Calculated properties

compound, space group, method, remark, minimum optical phonon frequency ω_min at the Γ point (imaginary modes negative) [cm-1]
Co2 Li1 O4, "Imma, no. 74", PET-OMat-S (machine-learned potential), not the ground state, 148.7
In2 S1 Se1, "P6₃mc, no. 186", PBE+D3(BJ), -, 19.06